| Crystal | Space group | Method | Unit-cell parameter a [angstrom] | Length of lattice vector c [angstrom] |
|---|---|---|---|---|
| Ba2Pd4ZnAs3 | P-4m2, #115 | r²SCAN | 4.526 | 10.21 |
| FeCoAl2 | P4/mmm | GGA-PBEsol | 2.831 | 5.672 |